compound & space group & case & method & remark & directionally averaged κ$_{L}$ at 100 K (BTE, r2SCAN+U) [W m⁻¹ K⁻¹] & lattice thermal conductivity along the least conductive direction at 100 K (BTE, r2SCAN+U) [W m⁻¹ K⁻¹] & ratio of maximum to minimum directional lattice thermal conductivity at 100 K from the Boltzmann transport equation with r2SCAN+U \\
\hline
K2CoV2O7 & P-421m & temperature: 100 & Boltzmann equation in r2SCAN+U & without scattering by spins & 2.54 & 1.60 & 1.88 \\